First-principles data

crystal	symmetry	case	method	remark	¹³⁹La isotropic hyperfine coupling constant [MHz]	anisotropic HF constant b of ¹³⁹La (defined by A∥ = a + 2b) [MHz]
hexagonal La2O3	P-3m1	Cr on La's site, charge 0, spin 3/2, about Cs symmetry, nucleus: La with 7 O at 2.34 to 2.74 Å, 3.38 Å from the atom with the most spin, mean of 3 alike	DD-PBE0 on HSE06 geometries	hardly checked against measurements for such a metal; the isotropic part lacks core polarization	10.3	0.63